Simulation summary

Task: estimate the r2SCAN result for Ag5Lu2O6 in P-31m.
Answer: D_calc 8.59 g/cm³, formation energy ΔEcp relative to the most competing phases 32 meV per atom, cohesive energy of the solid 4.63 eV/atom and DOS(EF) 0.40 per eV per atom

In the lab, BiB3O6 (C2) shows a density of 4.8969 g/cm³ (single crystal).
Q: What does r2SCAN give for BIBO (BiBO)?
A: The D_calc is 4.93 g/cm³, the formation energy ΔEcp relative to the most competing phases is 12 meV per atom and the cohesive energy of the solid is 6.09 eV/atom.

Task: estimate the r2SCAN+rVV10 result for CoSeI in Pmmn.
Answer: D_calc 6.12 g/cm³, formation energy ΔEcp relative to the most competing phases 62 meV per atom, cohesive energy of the solid 3.29 eV/atom and DOS(EF) 0.27 per eV per atom

Q: What does r2SCAN give for In4Hf3O12 in R3?
A: The D_calc is 8.51 g/cm³ and the cohesive energy of the solid is 6.03 eV/atom.

Task: estimate the r2SCAN result for TiPdAl in P6_3/mmc.
Answer: D_calc 6.54 g/cm³, formation energy ΔEcp relative to the most competing phases -19 meV per atom, cohesive energy of the solid 4.82 eV/atom and DOS(EF) 0.65 per eV per atom

Q: What does r2SCAN give for CsTaSe3 in P6_3mc?
A: The D_calc is 5.77 g/cm³ and the formation energy ΔEcp relative to the most competing phases is 7 meV per atom.

Task: estimate the r2SCAN+rVV10 result for MnReO2Cl4 in I4/m.
Answer: D_calc 4.18 g/cm³ and cohesive energy of the solid 4.15 eV/atom

Task: estimate the PBE result for KCr3Se3S2 in C2/m.
Answer: D_calc 4.35 g/cm³, formation energy ΔEcp relative to the most competing phases 14 meV per atom and cohesive energy of the solid 3.77 eV/atom

Q: What does r2SCAN give for Sr2Cu3O4Cl2 in I4/mmm?
A: The D_calc is 4.39 g/cm³, the formation energy ΔEcp relative to the most competing phases is 23 meV per atom and the cohesive energy of the solid is 4.43 eV/atom.

Task: estimate the r2SCAN result for Li4SrEuPb2 in R-3m.
Answer: D_calc 6.10 g/cm³, formation energy ΔEcp relative to the most competing phases 1 meV per atom, cohesive energy of the solid 2.49 eV/atom and DOS(EF) 0.10 per eV per atom

Q: What does PBE give for LiLuO2 in R-3m?
A: The D_calc is 7.51 g/cm³ and the cohesive energy of the solid is 5.85 eV/atom.

Task: estimate the r2SCAN result for ThNiC in P4_2/mmc.
Answer: D_calc 10.05 g/cm³, formation energy ΔEcp relative to the most competing phases 42 meV per atom, cohesive energy of the solid 6.46 eV/atom and DOS(EF) 0.68 per eV per atom